Computed values

Formula  Space group  Case  Method  Mean distance to the nearest neighbour [Å]  Distance between the film's outermost nuclei [Å]  Shortest distance between two atoms [Å]
MgCd2SeTe2  P3m1  (11-20) surface, 4.5 Å film  DFT-PBE  2.669  3.015  2.516